Simulation summary

We ran r2SCAN+rVV10 on a Na(100)/ZrGe$_2$(001) junction, fit 3 and found that its ideal work of separation (W$_{sep}$) is 0.930 J/m², its minimum atom–atom distance between film and substrate is 2.76 angstrom and its work function difference (film minus the substrate) is -1.61 eV.

We ran r2SCAN+rVV10 on a Cu$_2$CdSiS$_4$(010)/NaI(100) junction and found that its ideal work of separation (W$_{sep}$) is 0.229 J/m², its minimum atom–atom distance between film and substrate is 2.77 angstrom and its interface dipole (ID) is 0.380 eV.

When Rh(111) on CaF2(111) (fluorite structure) is calculated with r2SCAN+rVV10 (remark: this method failed a lab check: a work of adhesion's change between two substrates), the separation work is 0.570 J/m², the effective work of adhesion min(W$_{sep}$, 2γ_metal) is 0.568 J/m² and the contact angle is 142 deg.

We ran r2SCAN+rVV10 on a NbPd$_3$(112)/AlN(11$\bar{2}$0) junction (remark: this method failed a lab check: work of separation) and found that its ideal work of separation (W$_{sep}$) is 2.93 J/m².

We ran r2SCAN+rVV10 on W(110) on MgO(110) (rock salt structure) (remark: this method failed a lab check: a work of adhesion's change between two substrates) and found that its separation work is 2.06 J/m², its effective work of adhesion min(W$_{sep}$, 2γ_metal) is 2.06 J/m² and its contact angle is 118 deg.

When Pmc21 InGaN2(100) [wurtzite (11-20)] on Amm2 BaTiO3(010), fit 3 is calculated with r2SCAN+rVV10, the ideal work of separation (W$_{sep}$) is 1.33 J/m², the minimum atom–atom distance between film and substrate is 1.90 angstrom and the interface dipole (ID) is 1.56 eV.

When a Ru$_2$Si(010)/Cu(110) junction, fit 4 is calculated with r2SCAN+rVV10, the ideal work of separation (W$_{sep}$) is 3.48 J/m², the minimum atom–atom distance between film and substrate is 2.24 angstrom and the work function difference (film minus the substrate) is 0.316 eV.

When a hexagonal CdSe(0001)B/GaSb(111)A junction is calculated with r2SCAN+rVV10, the ideal work of separation (W$_{sep}$) is 1.23 J/m², the minimum atom–atom distance between film and substrate is 2.52 angstrom and the interface dipole (ID) is -0.124 eV.

When a TaB$_2$(10$\bar{1}$1)/Al$_5$C$_3$N(0001) junction is calculated with r2SCAN+rVV10 (remark: this method failed a lab check: work of separation), the ideal work of separation (W$_{sep}$) is 1.40 J/m².

When a CdBr$_2$(0001) [4H polytype]/Sr$_2$NI(0001) junction is calculated with r2SCAN+rVV10, the ideal work of separation (W$_{sep}$) is 0.136 J/m², the minimum atom–atom distance between film and substrate is 3.94 angstrom and the interface dipole (ID) is 0.0872 eV.

When a PdSb$_2$(100)/RbH(100) junction is calculated with r2SCAN+rVV10 (remark: this method failed a lab check: work of separation), the ideal work of separation (W$_{sep}$) is 0.425 J/m².

We ran r2SCAN+rVV10 on P63mc ZnO(10-10) on Pbca HfO2(001) and found that its ideal work of separation (W$_{sep}$) is 1.57 J/m², its minimum atom–atom distance between film and substrate is 1.94 angstrom and its interface dipole (ID) is -0.524 eV.

We ran r2SCAN+rVV10 on Mo(110) on TiO2-ended BaTiO3(001) (cubic perovskite structure) (remark: this method failed a lab check: a work of adhesion's change between two substrates) and found that its separation work is 2.36 J/m², its effective work of adhesion min(W$_{sep}$, 2γ_metal) is 2.36 J/m² and its contact angle is 108 deg.

When a TaRuSb(110)/InP(110) junction is calculated with r2SCAN+rVV10, the ideal work of separation (W$_{sep}$) is 2.23 J/m², the minimum atom–atom distance between film and substrate is 2.35 angstrom and the interface dipole (ID) is 0.253 eV.

When an Al(110)/NaInSe$_2$(10$\bar{1}$4) junction is calculated with r2SCAN+rVV10 (remark: this method failed a lab check: work of separation), the ideal work of separation (W$_{sep}$) is 0.729 J/m².

When a CrSb(10$\bar{1}$0)/hexagonal MoS$_2$(0001) junction is calculated with r2SCAN+rVV10 (remark: this method failed a lab check: work of separation), the ideal work of separation (W$_{sep}$) is 0.341 J/m².

When R-3 BaSnF6(10-10) on top of Fm-3m CaTe(100) is calculated with r2SCAN+rVV10, the ideal work of separation (W$_{sep}$) is 0.427 J/m², the minimum atom–atom distance between film and substrate is 2.10 angstrom and the interface dipole (ID) is 0.0689 eV.

When a SrPd$_2$(100)/Bi$_2$TeO$_6$(010) junction is calculated with r2SCAN+rVV10 (remark: this method failed a lab check: work of separation), the ideal work of separation (W$_{sep}$) is 1.91 J/m².

When a Zr$_5$Ge$_3$(0001)/KSmS$_2$(0001) junction is calculated with r2SCAN+rVV10 (remark: this method failed a lab check: work of separation), the ideal work of separation (W$_{sep}$) is 0.905 J/m².

We ran r2SCAN+rVV10 on an ErAs(100)/AuSn$_4$(010) junction and found that its ideal work of separation (W$_{sep}$) is 0.850 J/m², its minimum atom–atom distance between film and substrate is 2.48 angstrom and its work function difference (film minus the substrate) is -0.185 eV.

When an AlInP$_2$(100) [zincblende (110)]/Cs$_2$HgO$_2$(001) junction, fit 3 is calculated with r2SCAN+rVV10, the ideal work of separation (W$_{sep}$) is 0.181 J/m², the minimum atom–atom distance between film and substrate is 3.62 angstrom and the interface dipole (ID) is 1.12 eV.

When a ScTe(10$\bar{1}$0)/Ti$_2$AlC(0001) junction is calculated with r2SCAN+rVV10, the ideal work of separation (W$_{sep}$) is 1.75 J/m², the minimum atom–atom distance between film and substrate is 2.66 angstrom and the work function difference (film minus the substrate) is -1.22 eV.

When P42/mnm GeO2(101) on Pnnm In4Te3(100) is calculated with r2SCAN+rVV10, the ideal work of separation (W$_{sep}$) is 0.993 J/m², the minimum atom–atom distance between film and substrate is 2.18 angstrom and the interface dipole (ID) is 0.242 eV.

When a BaMg$_2$Bi$_2$(0001)/cubic CdSe(111)A junction, fit 2 is calculated with r2SCAN+rVV10, the ideal work of separation (W$_{sep}$) is 0.817 J/m², the minimum atom–atom distance between film and substrate is 2.71 angstrom and the interface dipole (ID) is -0.332 eV.